Compound & Symmetry & Method & Lattice constant a [Å] & Lattice constant c [Å] \\
\hline
trigonal Ta2NbWS8 & P3m1 & r²SCAN+rVV10 & 3.288 & 24.72 \\